Simulation summary

| crystal | symmetry | case | theory | volume [Å³ per atom] |
|---|---|---|---|---|
| CuHg₂GaTe₃S | Cm | +2.4% biaxial strain in the (001) plane | PBEsol | 28.4 |
| BaSrCuSb2 | Cmc21 | - | MACE-MPA-0 (machine-learned potential) | 34.3 |
| Al₃Te₂Se | C2/m | - | SevenNet-l3i5 (machine-learned potential) | 23.2 |
| YHf₂Ir₂ | Fmmm | - | rMS-RPBEl | 21.5 |